Calculated properties

| compound | space group | functional | result |
|---|---|---|---|
| Mg6Ga5Al | Immm, orthorhombic | r²SCAN | shear modulus 29.9 GPa; tensile modulus 76.2 GPa; Poisson's ratio ν 0.27; theoretical density 3.91 g/cm3; modulus of hydrostatic compression 55.6 GPa; universal anisotropy 0.10 |
| Zn4SiS6 | Cc, monoclinic | r²SCAN | effective mass of electrons at an angle of 9° to [10−1] 0.27 m_0; conduction-band effective mass normal to that direction 0.29 m_0 |
| Ca5CdPb3 | P63/mcm, hexagonal | r²SCAN | resistivity × MFP, worst axis 41.3 ×10⁻¹⁶ Ω m² |
| NiCo2RhO6 | R3, rhombohedral | r2SCAN+U | O 2p orbital occupancy per atom 5.0; centre of gravity of the occupied O 2p states with respect to the Fermi energy -4.02 eV |
| Ni2Cu | Immm, orthorhombic | r²SCAN | real part of the dielectric function at 633 nm -14; imaginary relative permittivity (2nk) at 633 nm 20 |
| YPd2Ag3 | P6/mmm, hexagonal | r²SCAN | imaginary part of the dielectric constant due to interband transitions at 0.5 eV 84; imaginary part of the dielectric constant due to interband transitions at 0.75 eV 60; imaginary part of the dielectric constant due to interband transitions at 1 eV 30; imaginary part of the dielectric constant due to interband transitions at 1.25 eV 17; imaginary part of the dielectric constant due to interband transitions at 1.5 eV 9.9; imaginary part of the dielectric constant due to interband transitions at 2 eV 8.7 |
| Zr3Mn2Ni | P4/mmm, tetragonal | r²SCAN | density of states at the Fermi level 0.61 per eV per atom |
| Rb3UNp2S6 | C2/m, monoclinic | r2SCAN+rVV10 | average Rb Bader charge 0.79 e; average U Bader charge 1.95 e; average Np Bader charge 1.86 e; average S Bader charge -1.34 e |
| Cs2Mn3Se4 | Ibam, orthorhombic | r2SCAN+rVV10 | hole mass along the a-axis 2.3 m_0; hole mass along the b-axis 4.7 m_0; hole effective mass along c 14 m_0 |
| MgAg2Au | F-43m, cubic | r²SCAN | CIE 1976 lightness 93; CIE a* 3; CIE 1976 b* coordinate 14; chroma in the CIE L*a*b* colour space 14 |
| Sc2SeS | P63/mmc, hexagonal | r²SCAN | CIE 1976 lightness 78; CIE a* -3; CIE 1976 b* coordinate 23; chroma in the CIE L*a*b* colour space 23 |
| LiTl3Cr2Cl9 | P-3m1, trigonal | r2SCAN+U | density of states effective mass for electrons 0.74 m_0; effective density of states for electrons at room temperature 1.6e+19 per cm³; gap to the next-higher conduction band in the same spin channel 0.15 eV; separation between the spin-up and spin-down conduction band minima 2.20 eV; effective mass of holes 2.8 m_0; density of states effective mass of holes 3.5 m_0 |
| Ba3AlSn3 | C2/m, monoclinic | r²SCAN | Al-site Vzz -0.54 ×10²¹ V/m²; asymmetry parameter of the electric field gradient at Al 0.10; magnitude of the Al quadrupole coupling constant 1.90 MHz; position of the highest-frequency peak in the aluminum NQR spectrum 0.569 MHz |
| Fr2CdFe(CN)6 | Fm-3m | r2SCAN + spin-orbit coupling | VB spin splitting 0.00 meV; VB spin-splitting coefficient α 0.00 eV Å; conduction band spin-splitting energy 0.00 meV; spin-splitting coefficient α for conduction electrons 0.00 eV Å |
| Sr4Te3Se | P2/c, monoclinic | r2SCAN + spin-orbit coupling | VB spin splitting 0.00 meV; VB spin-splitting coefficient α 0.00 eV Å; conduction band spin-splitting energy 0.00 meV; spin-splitting coefficient α for conduction electrons 0.00 eV Å |
| CeHIBr | P-3m1, trigonal | r2SCAN+rVV10 | H-site Vzz -0.37 ×10²¹ V/m²; asymmetry parameter of the electric field gradient at H 0.00; magnitude of the H quadrupole coupling constant 0.025 MHz; position of the highest-frequency peak in the hydrogen NQR spectrum 0.019 MHz; I-site Vzz 7.17 ×10²¹ V/m²; asymmetry parameter of the electric field gradient at I 0.07 |